First-principles data

formula, system, theory, result
"magnesium and tantalum co-doped AlN, hexagonal BN-like polymorph with planarity enforced, 33.3% and 16.7% of cation sites respectively", "stress-free, one quasi-random Al24Mg16Ta8N48 cell", r2SCAN+rVV10, effective coordination number of nitrogen 4.6; average bond length l_av of N 2.014 Å
"zinc and tantalum co-doped AlN, hexagonal BN-like polymorph with planarity enforced, 4.17% and 2.08% of cation sites respectively", "stress-free, one quasi-random Al45Zn2TaN48 cell", r2SCAN+rVV10, effective coordination number of nitrogen 4.6; average bond length l_av of N 1.950 Å
w-AlN with 25% of the cation sites occupied by Mg and 25% by Zr (dopants filling adjacent c-planes in sequence), "stress-free, Al24Mg12Zr12N48 cell", r2SCAN+rVV10, effective coordination number of nitrogen 3.9; average bond length l_av of N 1.986 Å
layered hexagonal (held flat) Al0.75Sc0.25N with Lu on 8.33% of the cation sites, "stress-free, one quasi-random Al32Sc12Lu4N48 cell", r2SCAN+rVV10, effective coordination number of nitrogen 4.5; average bond length l_av of N 2.018 Å
wurtzite AlN co-doped with Zn (8.33% of cation sites) and Ti (8.33% of cation sites), "(0001) film at -1% biaxial strain, one quasi-random Al40Zn4Ti4N48 cell", r2SCAN+rVV10, effective coordination number of nitrogen 3.9; average bond length l_av of N 1.891 Å
wurtzite AlN with Ga on 4.17% of the cation sites and La on 4.17% of the cation sites, "stress-free, one quasi-random Al44Ga2La2N48 cell", r2SCAN+rVV10, effective coordination number of nitrogen 3.9; average bond length l_av of N 1.901 Å
ZB Ga0.75Sc0.25N containing 16.7% boron (cation basis), "stress-free, one quasi-random Ga28Sc12B8N48 cell", r2SCAN+rVV10, effective coordination number of nitrogen 2.9; average bond length l_av of N 1.792 Å
wurtzite AlN co-doped with Li (8.33% of cation sites) and Si (16.7% of cation sites), "stress-free, one quasi-random Al36Si8Li4N48 cell", r2SCAN+rVV10, effective coordination number of nitrogen 3.8; average bond length l_av of N 1.860 Å
ZB Al0.75Sc0.25N containing 25% gallium (cation basis), "stress-free, one quasi-random Al24Sc12Ga12N48 cell", r2SCAN+rVV10, effective coordination number of nitrogen 3.9; average bond length l_av of N 1.948 Å
ZB Al0.75Sc0.25N containing 12.5% lutetium (cation basis), "stress-free, one quasi-random Al30Sc12Lu6N48 cell", r2SCAN+rVV10, effective coordination number of nitrogen 3.8; average bond length l_av of N 1.965 Å
"magnesium and titanium co-doped AlN, rocksalt phase, at 4.17% and 4.17% of the cation sites, respectively", "stress-free, one quasi-random Al44Mg2Ti2N48 cell", r2SCAN+rVV10, effective coordination number of nitrogen 6.0; average bond length l_av of N 2.026 Å
"La-substituted Al0.75Sc0.25N in the layered hexagonal phase, kept flat, with La at 16.7% cation-site occupancy", "clamped to the wurtzite phase's (0001) plane at 0% biaxial strain, one quasi-random Al28Sc12La8N48 cell", r2SCAN+rVV10, effective coordination number of nitrogen 3.1; average bond length l_av of N 1.921 Å
"zinc and silicon co-doped AlN, rocksalt phase, at 16.7% and 16.7% of the cation sites, respectively", "stress-free, one quasi-random Al32Zn8Si8N48 cell", r2SCAN+rVV10, effective coordination number of nitrogen 5.7; average bond length l_av of N 2.014 Å
ZB Al0.75Sc0.25N containing 2.08% lanthanum (cation basis), "stress-free, one quasi-random Al35Sc12LaN48 cell", r2SCAN+rVV10, effective coordination number of nitrogen 3.8; average bond length l_av of N 1.940 Å
layered hexagonal (held flat) GaN with Zn on 16.7% of the cation sites and Hf on 16.7% of the cation sites, "stress-free, one quasi-random Ga32Zn8Hf8N48 cell", r2SCAN+rVV10, effective coordination number of nitrogen 3.8; average bond length l_av of N 1.995 Å
wurtzite Ga0.75Sc0.25N with 12.5% La on the cation sublattice, "stress-free, one quasi-random Ga30Sc12La6N48 cell", r2SCAN+rVV10, effective coordination number of nitrogen 3.6; average bond length l_av of N 2.010 Å
"La-substituted Al0.67Sc0.33N in the layered hexagonal phase, kept flat, with La at 8.33% cation-site occupancy", "clamped to the wurtzite phase's (0001) plane at 0% biaxial strain, one quasi-random Al28Sc16La4N48 cell", r2SCAN+rVV10, effective coordination number of nitrogen 3.3; average bond length l_av of N 1.921 Å
wurtzite GaN with Zn on 12.5% of the cation sites and Hf on 12.5% of the cation sites, "stress-free, one quasi-random Ga36Zn6Hf6N48 cell", r2SCAN+rVV10, effective coordination number of nitrogen 3.9; average bond length l_av of N 1.970 Å
wurtzite AlN co-doped with Zn (16.7% of cation sites) and Ti (16.7% of cation sites), "(0001) film at -3% biaxial strain, one quasi-random Al32Zn8Ti8N48 cell", r2SCAN+rVV10, effective coordination number of nitrogen 3.9; average bond length l_av of N 1.887 Å
zinc blende Al0.75Sc0.25N with Zn on 2.08% of the cation sites and O on 2.08% of the anion sites, "stress-free, one quasi-random Al35Sc12ZnN47O cell", r2SCAN+rVV10, effective coordination number of nitrogen 3.9; average bond length l_av of N 1.934 Å; effective coordination number of oxygen 3.5; average bond length l_av of O 1.976 Å
rock salt Al0.75Sc0.25N with Lu on 4.17% of the cation sites, "stress-free, one quasi-random Al34Sc12Lu2N48 cell", r2SCAN+rVV10, effective coordination number of nitrogen 5.8; average bond length l_av of N 2.091 Å
ZB Al0.75Sc0.25N containing 12.5% indium (cation basis), "stress-free, one quasi-random Al30Sc12In6N48 cell", r2SCAN+rVV10, effective coordination number of nitrogen 3.8; average bond length l_av of N 1.959 Å
wurtzite AlN co-doped with Zn (8.33% of cation sites) and Si (8.33% of cation sites), "(0001) film at -3% biaxial strain, one quasi-random Al40Zn4Si4N48 cell", r2SCAN+rVV10, effective coordination number of nitrogen 3.9; average bond length l_av of N 1.851 Å
"Nb,N-codoped polar orthorhombic HfO2 (Pca2₁) with Nb on 12.5% of cation sites and N on 6.25% of anion sites", "stress-free, one quasi-random Hf28Nb4O60N4 cell", r2SCAN+rVV10, effective coordination number of nitrogen 3.7; average bond length l_av of N 2.092 Å